Calculated properties

copper germanium telluride (Fdd2) by r2SCAN meta-GGA → electronic density of states near the Fermi level (within about 0.4 eV) 0.216 states/eV per atom, relative energy E_rel (reference: Cc structure) 1.94 meV per atom